Calculated properties

At the HSE06-D3(BJ)//r²SCAN+rVV10 with a ωB97M-V cluster correction level, the reaction SiH3(g) + H* → SiH4(g) (abstraction by a radical) at a surface Si atom on H-covered Si(110) (1.25 nm² cell) (remark: not checked against measurements; the surface has already gained unpaired spins) shows an E_ads before reaction (negative = bound) of -0.18 eV. At the HSE06-D3(BJ)//r²SCAN+rVV10 level, the reaction O-HfCl3* + H2O → O-HfCl2(OH)* + HCl (co-reactant's ligand exchange; following O-H* + HfCl4 → O-HfCl3* + HCl; the grafted Hf is bonded to one O and one OH of the surface) on α-cristobalite SiO2(101) terminated by 4.9 non-geminal single silanol groups per nm² (1.63 nm² cell) (remark: not checked against measurements) shows an E_ads before reaction (negative = bound) of -0.95 eV, a net reaction energy including product desorption, from separated reactants to separated products of 0.32 eV, a reaction energy at the most stable site found, from separated reactants to separated products of 0.26 eV, a ΔE_rxn from the separated reactants to the adsorbed products, prior to desorption of 0.10 eV and a product desorption energy of 0.22 eV.